First-principles data

crystal & space group & system & theory & remark & result \\
\hline
GaAlO$_{3}$ & R32 & Pb$_{Ga}$ center, 1 out of 8 & DFT-PBEsol & - & cell spin magnetic moment 0.926 Bohr magnetons; largest local magnetic moment (spin contribution) 0.130 Bohr magnetons \\
ReO3-type AlF$_{3}$ & - & H$_{i}^{0}$ center, supercell of 32 atoms & PBEsol+D3(BJ) & - & cell spin magnetic moment 1 Bohr magnetons; largest local magnetic moment (spin contribution) 0.794 Bohr magnetons \\
B$_{2}$NP & R3m & Vac$_{P}^{0}$ center, supercell of 28 atoms & DFT-r2SCAN & - & cell spin magnetic moment 0.999 Bohr magnetons \\
Al$_{3}$PAs$_{2}$ & I$\bar{4}$m2 & Al$_{As}^{0}$ center, supercell of 30 atoms & MS2 & - & cell spin magnetic moment 2 Bohr magnetons; largest local magnetic moment (spin contribution) 0.163 Bohr magnetons \\
Sn3S5Se & P3m1 & P substituting for S (site 1 of 5), 1 in 20 & PBE+D3(BJ) & doubtful & cell spin magnetic moment 0.202 Bohr magnetons; largest local magnetic moment (spin contribution) 0.023 Bohr magnetons \\
LaCu$_{2}$InO$_{4}$ & P$\bar{1}$ & Hg$_{In}$ center, 1 out of 4 & DFT-PBE & doubtful: it relaxed to a cell whose proportions differ from the given one's by over 8% & cell spin magnetic moment 1 Bohr magnetons; largest local magnetic moment (spin contribution) 0.113 Bohr magnetons \\
ScAlO$_{3}$ & R32 & Zn$_{Al}$ center, 1 out of 8 & DFT-PBE & - & cell spin magnetic moment 1 Bohr magnetons; largest local magnetic moment (spin contribution) 0.094 Bohr magnetons \\
3C-SiC & - & F$_{i}^{0}$ center, supercell of 54 atoms & DFT-PBEsol & doubtful & cell spin magnetic moment 0.001 Bohr magnetons; largest local magnetic moment (spin contribution) 0.000 Bohr magnetons \\